Simulation summary

| compound | symmetry | method | result |
|---|---|---|---|
| Zr6ON5 | C2/m | r2SCAN | formation energy -2.06 eV atom⁻¹ |
| ordered SnTe0.5Se0.375S0.125 | R-3m | r2SCAN+rVV10 | volume 28.8 Å^3/atom |
| VRh3Ga2 | P4/mmm | r2SCAN | V 3d partial density of states at the Fermi level per eV per V atom 0.91; Rh 4d partial density of states at the Fermi level per eV per Rh atom 0.30; Ga 4s partial density of states at the Fermi level per eV per Ga atom 0.017; Ga 4p partial density of states at the Fermi level per eV per Ga atom 0.086 |
| Zr6AgC4 | Cmcm | r2SCAN | minimum Zr–C interatomic distance 2.26 Å; minimum Zr–Ag interatomic distance 2.75 Å |
| Hf2NiSi | P21/m | r2SCAN | formation energy -0.71 eV atom⁻¹ |
| K4LiNp3O12 | Im-3m | r2SCAN | distance to the convex hull 3 meV per atom; E_coh per atom 5.32 eV atom⁻¹; ρ_calc 5.77 g/cm³; ΔHf (incl. SOC) -2.751 eV atom⁻¹ |
| C25H28O4 | P1 | r2SCAN+rVV10 shifted to the HSE06 gap | long-wavelength index of refraction 1.71; ε∞ 2.94; refractive index n (λ = 589 nm) 1.75; static electronic birefringence 0.253; refractive-index anisotropy at 589 nm 0.298; Vd 27 |
| BeP | C2/m | r2SCAN shifted to the HSE06 gap | n (λ = 589 nm, E at 26° to a) 3.13; refractive index n along [010] at λ = 589 nm 3.18; n at 589 nm along the indicatrix axis 56° from the crystallographic c axis 4.00 |
| Co9Ge4B2 | I-42m | r2SCAN | plasma frequency 2.78 eV; √⟨v_F²⟩ 2.89 ×10⁵ m/s; ρλ 22.3 ×10⁻¹⁶ Ω m²; smallest principal plasma frequency 1.97 eV; ħω_p (max) 3.92 eV; electrical resistivity times electron mean free path (ρ·λ) for transport along the best axis 12.5 ×10⁻¹⁶ Ω m² |
| LaMgSb2 | P4/nmm | r2SCAN+rVV10 | magnetic moment on the lanthanum atom 0.10 Bohr magnetons |
| KFeRhSe3 | P-1 | r2SCAN | electric field gradient Vzz at Rh 1.09 ×10²¹ V/m²; electric field gradient asymmetry η at the rhodium nucleus 0.47 |
| HfTi5Zn4 | P4/mmm | r2SCAN | real dielectric function ε1(633 nm) -2.5; Im(ε) at 633 nm 22 |